Calculated properties

| crystal | system | functional | remark | result |
|---|---|---|---|---|
| amorphous CaMgSi2O6 | reaction Si-O + HF → Si-F + H-O of one molecule with one Si-O bond, at one 1.91 Å bond picked for a low product, with the attacked Si bonded to 5 O, and the leaving O to 2 Si and 1 Mg at angles of 93° and 138° to the bond | PBE0-D3(BJ) on r²SCAN+rVV10 geometries | the same calculation in r2SCAN+rVV10 missed its lab check on reaction energies; a learned potential made the glass; other bonds change too; the search is unsure in glasses with a metal; the molecule splits at another bond first | energy of reaction from the separated gas molecule and glass, negative when energetically favored -1.27 eV |
| reaction cyclo[CCHCHCHCH]* → CHCHCHCHC* on Al/Cu-terminated η2-CuAl(001) (axes b < c < a) | - | optB88-vdW//rev-vdW-DF2 | not checked against measurements | energy of reaction with all species adsorbed separately 0.99 eV |